Simulation summary

Vacancy-mediated Os diffusion in tantalum nitride (TaN) (space group P$\bar{6}$m2) (replacing tantalum, with a tantalum-site vacancy as its partner) was studied in DFT (r2SCAN), where its QTAIM (Bader) net atomic charge of Os at the saddle point equals 0.49 e, its Os magnetic moment at the saddle point equals 0.6 μ_B, its relaxation volume ΔV$_{rel}$ at the transition state equals -1.5 Å3, its nearest osmium-nitrogen distance at the transition state equals 2.17 angstrom and its nearest osmium-tantalum distance at the transition state equals 2.73 angstrom.